{"compound": "Y2Mg3As2P2", "space_group": "Pm", "method": "r2SCAN+rVV10", "atomic volume [Å3/atom]": 23}
{"compound": "CaAg4MgO4", "space_group": "P-3m1", "method": "r²SCAN", "remark": "the magnetic order is undecided", "magnetic moment per atom [μB per atom]": 0.1}
{"compound": "Y2ThFeC3", "space_group": "P4/mmm", "method": "r²SCAN", "G-modulus [GPa]": 62, "Young's modulus E [GPa]": 159}
{"compound": "Fr2BiCu3F11", "space_group": "Pm", "method": "r2SCAN+U", "volumetric mass density [g/cm³]": 6.02, "formation energy ΔEcp relative to the most competing phases [meV per atom]": 21}